Formula  Symmetry  System  Method  Remark  Result
Rh  Fm3̄m, #225  substitutional Ga on the Rh site at the 1/2⟨110⟩ 60° dislocation, b = 1/2⟨110⟩, ξ ∥ ⟨110⟩, (111) glide plane, defect repeated periodically every 8.0 Å along the line  RPBE on PBEsol geometries  the same calculation in r2SCAN missed its lab check in other metals  binding energy to the dislocation (positive if they attract) 0.25 eV
Ge  Fd3̄m, #227  Sb replacing Ge at a full screw dislocation, Burgers vector 1/2⟨110⟩, line along ⟨110⟩, core structure: glide set, reconstructed with a double period, one defect per 16.1 Å of line  r2SCAN meta-GGA  this method missed its lab check in Si  binding energy to the dislocation (positive if they attract, Fermi level 0.05 eV above the valence band) 0.25 eV; binding energy to the dislocation (positive if they attract, Fermi level 0.15 eV above the valence band) 0.25 eV
Ru  P63/mmc  Ag on Ru's site at the prismatic ⟨a⟩ edge dislocation, Burgers vector 1/3⟨11-20⟩, line along [0001], glide plane (1-100), one defect per 8.5 Å of line  r2SCAN on PBEsol geometries  this method missed its lab check in other metals  binding energy to the dislocation (positive if they attract) 1.62 eV
W  Im3̄m, #229  W vacancy at the 1/2⟨111⟩ screw dislocation line, slip vector 1/2⟨111⟩, line sense along ⟨111⟩, one defect per 8.2 Å of dislocation length  RPBE on PBEsol geometries  the same calculation in r2SCAN missed its lab check  binding energy to the dislocation (positive if they attract) 0.87 eV